* SrH2 (space group Fm-3m), (111) surface, 10.2 Å film: PBE+D4 electron affinity 2.5 eV
* rock-salt AgCl (space group Fm-3m), (001) surface, 10.9 Å film: r2SCAN+rVV10 electron affinity 4.2 eV [measured: AgCl (Fm-3m): electron affinity = 3 eV]